formula, symmetry, case, method, remark, substitutional energy [eV]
Rb2KInF6, "I4/m, tetragonal", "Ge_{In}, 1 in every 4 substituted", r²SCAN, -, 2.6
Nb2W2S7Te, "P3m1, trigonal", "Sc_{W} (site 2 of 2), 1 in every 6 substituted", MS0, doubtful: it includes the strain energy of another functional's geometry, -1.3
Ba3FeN3, "P63/m, hexagonal", "C_{N}, 1 in every 12 substituted", LDA, doubtful: it includes the strain energy of another functional's geometry, 3.0
ZrTeS4, -, "Nb_{Te} in a sheet, 1 in every 6 substituted", HSE06, doubtful: it includes the strain energy of another functional's geometry, -3.5
In3NAsSb, Imm2, "Al substituting for In (site 1 of 3), 1 in 15", HSE06, -, -1.0
Lu2SiO5, P21/c, "Nb substituting for Lu (site 2 of 2), 1 in 8", PBEsol, -, 4.8
YB6, "Pm-3m, cubic", "Te_{B}, 1 in every 24 substituted", SevenNet-0 (machine-learned potential), -, 2.6
IrGe4, P3121, "Re substituting for Ir, 1 in 6", r²SCAN, -, 1.7
Sc8Si3Te4Se, "R-3m, rhombohedral", "Mo_{Sc} (next to 3 Si and 3 Te), 1 in every 16 substituted", rev-vdW-DF2, doubtful: it includes the strain energy of another functional's geometry, 3.0
ZrSnS3Se, P3m1, "La substituting for Zr (site 2 of 2), 1 in 6", r2SCAN+D3(BJ), -, 0.4
In4N2PSb, "Amm2, orthorhombic", "Sn_{Sb}, 1 in every 4 substituted", HSE06, -, 0.0
ordered Cd0.75Hg0.25Te, "I-42m, tetragonal", "Al_{Cd} (site 2 of 2), 1 in every 15 substituted", r2SCAN+D3(BJ)-ATM, doubtful, 0.7
AsSBr, "P21/m, monoclinic", "Zn_{As}, 1 in every 8 substituted", LDA, doubtful: it includes the strain energy of another functional's geometry, -0.4
Ru2Al3, "I4/mmm, tetragonal", "In_{Ru}, 1 in every 10 substituted", rVV10, doubtful: it includes the strain energy of another functional's geometry, 2.7
spinel Mg2VO4, -, "Cd_{V}, 1 in every 4 substituted", r²SCAN, -, 4.1
A15 Nb3Sn, Pm-3n, "As substituting for Nb, 1 in 24", BLYP, doubtful: it includes the strain energy of another functional's geometry, 0.3
Ba2MgAl2As4, "P-1, triclinic", "Na_{Mg}, 1 in every 4 substituted", PET-OMAD-S+D3(BJ) (machine-learned potential), -, 0.7
HfZrCS, P-6m2, "N substituting for C, 1 in 8", PET-MAD-S 1.6 (machine-learned potential), -, -1.2
ReSeTe, -, "As substituting for Se (site 1 of 2) in a sheet, 1 in 12", r2SCAN+SOC, doubtful: it includes the strain energy of another functional's geometry, 1.0
Sc4AsSb3, Cmmm, "Bi substituting for As, 1 in 4", HSE06, doubtful: it includes the strain energy of another functional's geometry, 1.3
B7P2As3Sb2, R3m, "Si substituting for B (next to 1 As and 3 P), 1 in 28", r²SCAN, -, 1.2
Cd2 Se1 Te5 Zn4, #1, "zinc-site boron (site 1 of 4), 1 in 8", HSE06, -, 3.9
InGa3N2Sb2, "C2, monoclinic", "Cd_{In}, 1 in every 4 substituted", GAM, -, 0.4
L12-ordered CoPt3, -, "Ni_{Co}, 1 in every 8 substituted", r²SCAN, doubtful, 0.2